Computed values

HSE06 predicts that interstitial Cr in wurtzite GaN in P63mc (with the pure elements as reservoirs) (remark: a lower state may be missing; a hybrid suits this metal reservoir poorly; not checked against measurements) has a defect formation energy with EF halfway between the VBM and CBM of 4.38 eV, an energetically most favorable charge state, Fermi level halfway between VBM and CBM of 2 e, an energy of formation for net charge +3 with the electron chemical potential at the VBM of -0.20 eV, an energy of formation for net charge +2 with the electron chemical potential at the VBM of 1.16 eV, an energy of formation for net charge +1 with the electron chemical potential at the VBM of 3.59 eV and an energy of formation for net charge 0 with the electron chemical potential at the VBM of 6.62 eV. HSE06 (relaxed in HSE06) predicts that the molecular N2 interstitial defect in amorphous InZnO (In/Zn = 1/5) (at a site beside a void where it rests at charge 0 as an N2 molecule, with N bonded to Zn at 2.33 Å, Zn at 2.47 Å, and N bonded to Zn at 2.40 Å, Zn at 2.45 Å, Fermi level at the conduction band minimum, against N2 gas) (remark: a learned potential made the glass; not checked against measurements; without dispersion; one site in one model) has an E_form, charge state 0 of 2.58 eV.